{"compound": "Cu2InGaS4", "space_group": "I-42m", "method": "PBEsol", "elastic constant C33 [GPa]": 106.3, "elastic constant C44 [GPa]": 42.98, "Poisson's ratio (Hill average)": 0.330, "longitudinal speed of sound in a polycrystal [km/s]": 5.147, "transverse speed of sound in a polycrystal [km/s]": 2.591, "elastic Debye temperature [K]": 321.6}
{"compound": "NaLiGeF6", "space_group": "P312", "method": "PBEsol", "elastic constant C33 [GPa]": 43.37, "elastic constant C44 [GPa]": 16.85, "Poisson's ratio (Hill average)": 0.266, "longitudinal speed of sound in a polycrystal [km/s]": 4.240, "transverse speed of sound in a polycrystal [km/s]": 2.394, "elastic Debye temperature [K]": 344.4}
{"compound": "NbSi4C5", "space_group": "I-4m2", "method": "PBEsol", "elastic constant C33 [GPa]": 359.1, "elastic constant C44 [GPa]": 109.0, "Poisson's ratio (Hill average)": 0.282, "longitudinal speed of sound in a polycrystal [km/s]": 9.472, "transverse speed of sound in a polycrystal [km/s]": 5.219, "elastic Debye temperature [K]": 776.8}
{"compound": "LiScTe2", "space_group": "R-3m", "method": "PBEsol", "elastic constant C33 [GPa]": 59.70, "elastic constant C44 [GPa]": 22.40, "Poisson's ratio (Hill average)": 0.238, "longitudinal speed of sound in a polycrystal [km/s]": 3.764, "transverse speed of sound in a polycrystal [km/s]": 2.208, "elastic Debye temperature [K]": 249.5}
{"compound": "SrPdP", "space_group": "I41md", "method": "SG4", "elastic constant C33 [GPa]": 166.6, "elastic constant C44 [GPa]": 40.63, "Poisson's ratio (Hill average)": 0.306, "longitudinal speed of sound in a polycrystal [km/s]": 4.815, "transverse speed of sound in a polycrystal [km/s]": 2.546, "elastic Debye temperature [K]": 307.0}
{"compound": "BiAlF6", "space_group": "R-3", "method": "PBEsol", "elastic constant C33 [GPa]": 58.86, "elastic constant C44 [GPa]": 37.02, "Poisson's ratio (Hill average)": -0.024, "longitudinal speed of sound in a polycrystal [km/s]": 2.929, "transverse speed of sound in a polycrystal [km/s]": 2.095, "elastic Debye temperature [K]": 276.0}
{"compound": "BaCdOS", "space_group": "P63mc", "method": "PBEsol+U", "elastic constant C33 [GPa]": 64.47, "elastic constant C44 [GPa]": 24.42, "Poisson's ratio (Hill average)": 0.328, "longitudinal speed of sound in a polycrystal [km/s]": 4.009, "transverse speed of sound in a polycrystal [km/s]": 2.029, "elastic Debye temperature [K]": 237.8}
{"compound": "SrLa2InN", "space_group": "P4/mmm", "method": "HSE06", "elastic constant C33 [GPa]": 104.4, "elastic constant C44 [GPa]": 44.80, "Poisson's ratio (Hill average)": 0.212, "longitudinal speed of sound in a polycrystal [km/s]": 4.478, "transverse speed of sound in a polycrystal [km/s]": 2.706, "elastic Debye temperature [K]": 294.5}
{"compound": "WTaS2Se2", "space_group": "P-6m2", "method": "rVV10", "elastic constant C33 [GPa]": 58.91, "elastic constant C44 [GPa]": 10.44, "Poisson's ratio (Hill average)": 0.270}
{"compound": "Ta2Zr2CN", "space_group": "P3m1", "method": "PBEsol", "elastic constant C33 [GPa]": 365.7, "elastic constant C44 [GPa]": 41.87, "Drude plasma energy (mean over directions) [eV]": 2.846, "Drude plasma energy (in the basal plane) [eV]": 2.998, "Drude plasma energy (along c) [eV]": 2.516, "resistivity times mean free path, ρλ (mean over directions) [10⁻¹⁶ Ω m²]": 17.12}
{"compound": "HfTi2ZrN4", "space_group": "P3m1", "method": "PBEsol", "elastic constant C33 [GPa]": 592.9, "elastic constant C44 [GPa]": 96.59, "Poisson's ratio (Hill average)": 0.271, "longitudinal speed of sound in a polycrystal [km/s]": 7.539, "transverse speed of sound in a polycrystal [km/s]": 4.225, "elastic Debye temperature [K]": 639.7}
{"compound": "ScCoRhSi2", "space_group": "I-4m2", "method": "PBEsol", "elastic constant C33 [GPa]": 308.9, "elastic constant C44 [GPa]": 84.68, "Poisson's ratio (Hill average)": 0.282, "longitudinal speed of sound in a polycrystal [km/s]": 6.903, "transverse speed of sound in a polycrystal [km/s]": 3.802, "elastic Debye temperature [K]": 520.1}
{"compound": "Ca4P2O", "space_group": "I4/mmm", "method": "r2SCAN", "elastic constant C33 [GPa]": 130.9, "elastic constant C44 [GPa]": 43.55, "Poisson's ratio (Hill average)": 0.208, "longitudinal speed of sound in a polycrystal [km/s]": 7.104, "transverse speed of sound in a polycrystal [km/s]": 4.312, "elastic Debye temperature [K]": 508.2}
{"compound": "Ni2In2Sb", "space_group": "P-3m1", "method": "PBEsol", "elastic constant C33 [GPa]": 161.8, "elastic constant C44 [GPa]": 33.74, "Poisson's ratio (Hill average)": 0.380, "longitudinal speed of sound in a polycrystal [km/s]": 3.997, "transverse speed of sound in a polycrystal [km/s]": 1.758, "elastic Debye temperature [K]": 226.4}
{"compound": "TiNbSnC", "space_group": "P63mc", "method": "PBEsol", "elastic constant C33 [GPa]": 290.1, "elastic constant C44 [GPa]": 111.3, "Poisson's ratio (Hill average)": 0.270, "longitudinal speed of sound in a polycrystal [km/s]": 6.169, "transverse speed of sound in a polycrystal [km/s]": 3.461, "elastic Debye temperature [K]": 465.7}
{"compound": "Mo2NbIr", "space_group": "P42/mmc", "method": "PBEsol", "elastic constant C33 [GPa]": 492.4, "elastic constant C44 [GPa]": 82.68, "Poisson's ratio (Hill average)": 0.320, "longitudinal speed of sound in a polycrystal [km/s]": 5.847, "transverse speed of sound in a polycrystal [km/s]": 3.009, "elastic Debye temperature [K]": 401.7}
{"compound": "CsNa2LaCl6", "space_group": "R3", "method": "HISS", "elastic constant C33 [GPa]": 20.33, "elastic constant C44 [GPa]": 6.55, "Poisson's ratio (Hill average)": 0.312, "longitudinal speed of sound in a polycrystal [km/s]": 2.813, "transverse speed of sound in a polycrystal [km/s]": 1.470, "elastic Debye temperature [K]": 155.3}
{"compound": "MoPt4", "space_group": "I4/m", "method": "HSE06", "elastic constant C33 [GPa]": 422.1, "elastic constant C44 [GPa]": 150.7, "Poisson's ratio (Hill average)": 0.325, "longitudinal speed of sound in a polycrystal [km/s]": 4.817, "transverse speed of sound in a polycrystal [km/s]": 2.451, "elastic Debye temperature [K]": 331.6}
{"compound": "Cs2BiOF5", "space_group": "I4mm", "method": "PBEsol", "elastic constant C33 [GPa]": 15.60, "elastic constant C44 [GPa]": 4.44, "Poisson's ratio (Hill average)": 0.324, "longitudinal speed of sound in a polycrystal [km/s]": 1.912, "transverse speed of sound in a polycrystal [km/s]": 0.976, "elastic Debye temperature [K]": 115.3}
{"compound": "TiCuIn", "space_group": "P63/mmc", "method": "HSE06", "elastic constant C33 [GPa]": 190.5, "elastic constant C44 [GPa]": 52.99, "Poisson's ratio (Hill average)": 0.278, "longitudinal speed of sound in a polycrystal [km/s]": 5.059, "transverse speed of sound in a polycrystal [km/s]": 2.806, "elastic Debye temperature [K]": 364.2}
{"compound": "LuWN3", "space_group": "R3c", "method": "PBEsol", "elastic constant C33 [GPa]": 210.9, "elastic constant C44 [GPa]": 32.14, "Poisson's ratio (Hill average)": 0.390, "longitudinal speed of sound in a polycrystal [km/s]": 4.751, "transverse speed of sound in a polycrystal [km/s]": 2.016, "elastic Debye temperature [K]": 297.8}
{"compound": "Na2SrPbBr6", "space_group": "R3", "method": "PBEsol", "elastic constant C33 [GPa]": 24.23, "elastic constant C44 [GPa]": 8.39, "Poisson's ratio (Hill average)": 0.352, "longitudinal speed of sound in a polycrystal [km/s]": 2.589, "transverse speed of sound in a polycrystal [km/s]": 1.237, "elastic Debye temperature [K]": 129.3}
{"compound": "Zr2PdBi3", "space_group": "P-4m2", "method": "PBEsol", "elastic constant C33 [GPa]": 151.2, "elastic constant C44 [GPa]": 19.52, "Poisson's ratio (Hill average)": 0.362, "longitudinal speed of sound in a polycrystal [km/s]": 3.558, "transverse speed of sound in a polycrystal [km/s]": 1.657, "elastic Debye temperature [K]": 193.9}
{"compound": "Y3Sc3AuSi2", "space_group": "P-62m", "method": "PBEsol", "elastic constant C33 [GPa]": 99.78, "elastic constant C44 [GPa]": 54.99, "Poisson's ratio (Hill average)": 0.328, "longitudinal speed of sound in a polycrystal [km/s]": 4.746, "transverse speed of sound in a polycrystal [km/s]": 2.400, "elastic Debye temperature [K]": 284.3}